First-principles data

Calculations on ruthenium-site gold in Ti3MoRu2 (space group P4/mmm, No. 123) (1 in 8) with HISS yield a density of electronic states g(E) within roughly 0.4 eV on either side of the Fermi level of 0.479 states/eV per atom. Calculations on a neutral Pt-on-Y antisite in CaYPt2 (space group P4/mmm) (32-atom cell) with r²SCAN yield a density of electronic states g(E) within roughly 0.4 eV on either side of the Fermi level of 0.363 states/eV per atom. Calculations on a neutral Ba vacancy (16-fold site) in Ba4SrGaAl5 (space group P-6m2) (44-atom cell) with HISS yield a density of electronic states g(E) within roughly 0.4 eV on either side of the Fermi level of 0.560 states/eV per atom. Calculations on carbon-site silicon in V4AlC2P (space group P-6m2, No. 187) (1 in 8) with PBEsol yield a density of electronic states g(E) within roughly 0.4 eV on either side of the Fermi level of 0.535 states/eV per atom. Calculations on a neutral vacant copper site (12-fold site) in Ag7Cu3 (space group R-3m, No. 166) (40-atom cell) with SOGGA yield a density of electronic states g(E) within roughly 0.4 eV on either side of the Fermi level of 0.288 states/eV per atom. Calculations on Sn4SiGe3 (space group Pmm2, No. 25) with rev-vdW-DF2 yield a density of electronic states g(E) within roughly 0.4 eV on either side of the Fermi level of 0.146 states/eV per atom. Calculations on Sr2Au (space group I4/mcm, No. 140) with r²SCAN yield a density of electronic states g(E) within roughly 0.4 eV on either side of the Fermi level of 0.748 states/eV per atom. Calculations on copper-site iron in Y4RuCu2Zn (space group R-3m, No. 166) (1 in 8) with HISS yield a density of electronic states g(E) within roughly 0.4 eV on either side of the Fermi level of 0.478 states/eV per atom. Calculations on Pt4SSe4Te3 (space group Cm, No. 8) with BEEF-vdW yield a density of electronic states g(E) within roughly 0.4 eV on either side of the Fermi level of 0.309 states/eV per atom. Calculations on La2Pd3InSn4 (space group P-4m2, No. 115) with BEEF-vdW yield a density of electronic states g(E) within roughly 0.4 eV on either side of the Fermi level of 0.427 states/eV per atom. Calculations on magnesium-site strontium in Ca2MgRuO6 (space group C2/m, No. 12) (1 in 4) with HSE06 yield a density of electronic states g(E) within roughly 0.4 eV on either side of the Fermi level of 0.031 states/eV per atom, a spin polarisation near the Fermi level of 97.04 %, a total spin magnetic moment of the cell of 8 μ_B and a maximum local spin moment of 1.206 μ_B. Calculations on gallium-site manganese in CrPt6Ga (space group P4/mmm, No. 123) (1 in 4) with r²SCAN yield a density of electronic states g(E) within roughly 0.4 eV on either side of the Fermi level of 0.899 states/eV per atom, a spin polarisation near the Fermi level of 37.84 %, a total spin magnetic moment of the cell of 16.55 μ_B and a maximum local spin moment of 4.193 μ_B. With PBEsol, we obtain for nickel-site copper in Y2NiZn (space group Fm-3m, No. 225) (1 in 8) a density of electronic states g(E) within roughly 0.4 eV on either side of the Fermi level of 0.726 states/eV per atom. Calculations on a neutral vacant hafnium site (site 1 of 2) in Hf2Ta2SSe7 (space group P3m1, No. 156) (36-atom cell) with r2SCAN+D3(BJ) yield a density of electronic states g(E) within roughly 0.4 eV on either side of the Fermi level of 0.437 states/eV per atom. Calculations on titanium-site manganese in ZrTiMoCu (space group F-43m, No. 216) (1 in 8) with PBEsol yield a density of electronic states g(E) within roughly 0.4 eV on either side of the Fermi level of 0.784 states/eV per atom, a spin polarisation near the Fermi level of 3.61 %, a total spin magnetic moment of the cell of 3.812 μ_B and a maximum local spin moment of 2.917 μ_B. With vdW-DF3-opt2, we obtain for BaSbAsP (space group C2) a density of electronic states g(E) within roughly 0.4 eV on either side of the Fermi level of 0.161 states/eV per atom and a BaSbAs2–BaSbP2 mixing energy (C2/m endmembers as reference) of 10.11 meV atom⁻¹.